## tetragonal Pd5AgAu4 in P4/mmm
r²SCAN results
Drude plasma frequency: 6.46 eV
rms electron group velocity at EF: 7.66 ×10⁵ m/s
ρ·λ: 9.97 ×10⁻¹⁶ Ω m²
minimum plasma frequency: 5.68 eV
max. plasma freq.: 6.82 eV
product of resistivity and electron mean free path along the most favourable axis: 8.49 ×10⁻¹⁶ Ω m²

## monoclinic Rb2CrNp2S6 in C2/m
r2SCAN+rVV10 results
magnitude of the Cr spin magnetic moment with spin-orbit coupling: 2.92 μB
magnitude of the Np spin magnetic moment with spin-orbit coupling: 3.13 μB
net spin magnetisation including spin-orbit coupling: 9.73 μB per formula unit

## monoclinic Ba5Zn in C2/m
r²SCAN results
compression modulus: 10 GPa

## rhombohedral V3Mn3Si2 in R32
r²SCAN results
average spin moment per V atom including induced moments: 0.82 μB
average spin moment per Mn atom including induced moments: 1.67 μB

## orthorhombic SrLa2SnN4 in Cmcm
r²SCAN results
Sn–N nearest-neighbor distance: 2.05 Å
La–N nearest-neighbor distance: 2.41 Å
Sr–N nearest-neighbor distance: 2.83 Å

## rhombohedral Th5Np3S8 in R-3m
r²SCAN results
spontaneous magnetization: 0.37 T
spin polarisation at the Fermi level: 14 %

## orthorhombic MoNi6Zn in Pmm2
r²SCAN results
reflectance (λ = 450 nm): 66 %
reflectance (λ = 550 nm): 66 %
reflectance (λ = 633 nm): 68 %
reflectance (λ = 650 nm): 68 %

## tetragonal Ce3Si6N11 in P4bm
r2SCAN shifted to the HSE06 gap results
RI (long-wavelength limit): 2.06
ε∞: 4.23
index of refraction at 589 nm: 2.09
long-wavelength Δn: 0.063
double refraction for 589 nm light: 0.070
constringence: 40

## tetragonal palladium sulfide (PdS) in P42/mmc
r²SCAN results
modulus of elasticity in shear: 21.3 GPa
Young's modulus (Y): 60.0 GPa
Poisson's ratio: 0.41
mass per unit volume: 6.10 g/cm3
bulk modulus (K): 103 GPa
universal anisotropic index: 4.3
experiment: PdS (P42/m): density 6.6 g/cm³ (298 K)

## hexagonal YTa2B6 in P6/mmm
r²SCAN results
theoretical bandgap energy: 0.00 eV

## orthorhombic barium bromoiodide (BaIBr) in Pnma
r2SCAN+rVV10 results
electron DOS mass mde: 0.53 m0
CB effective density of states at 300 K: 9.8e+18 per cm³
gap to the next-higher conduction band: 0.64 eV
hole effective mass: 1.4 m0
hole DOS mass mdh: 1.5 m0
effective density of states in the valence band at 300 K: 4.5e+19 per cm³

## tetragonal ScInSn2 in P4/mmm
r²SCAN results
L* value: 86
CIELAB a*: 0.00
b* (CIELAB color): 3
C* value in CIELAB color space: 3

## defect chalcopyrite HgIn2Te4
r2SCAN+rVV10 shifted to the HSE06 gap results
RI (long-wavelength limit): 3.08
ε∞: 9.48
index of refraction at 589 nm: 3.75
long-wavelength Δn: 0.027
double refraction for 589 nm light: 0.073
direct absorption edge (α = 1 μm⁻¹): 1.36 eV
experiment: HgIn2Te4 (defect stannite, I-42m): electronic permittivity 8.53 (single crystal, along c, 300 K, infrared reflectivity)

## rhombohedral CaCu5In in R-3m
r²SCAN results
compression modulus: 98 GPa

## triclinic C4H9Br2NO2Pb2 in P-1
r2SCAN+rVV10 results
6p orbital population per Pb atom (occupied states): 1.1
lead 6p band centre (filled states only, valence band top at zero): -2.52 eV
2p orbital population per C atom (occupied states): 2.8
carbon 2p band centre (filled states only, valence band top at zero): -5.47 eV
2p orbital population per O atom (occupied states): 4.7
oxygen 2p band centre (filled states only, valence band top at zero): -3.27 eV

## monoclinic Nd3IrO7 in Pm
r²SCAN results
Ir–O nearest-neighbor distance: 1.90 Å
Nd–O nearest-neighbor distance: 2.28 Å